First-principles data

WC run on (0 0 1) K₄InBr₅ surface [I4/m, tetragonal], thickness t = 13.1 Å finished: computed energy band gap = 3.53 eV
r²SCAN+SOC run on (1 1 0) ordered SrPtGa₀.₅Al₀.₅ surface [Ibam, orthorhombic], thickness t = 11.4 Å finished: computed energy band gap = 0.00 eV
HSE06 run on (1 0 0) La₂Cr₂CSi₂ surface [I4/mmm, tetragonal], thickness t = 7.9 Å finished: computed energy band gap = 0.00 eV
r2SCAN run on (1 1 0) ScHfZnIn surface [P4mm, tetragonal], thickness t = 4.5 Å finished: computed energy band gap = 0.00 eV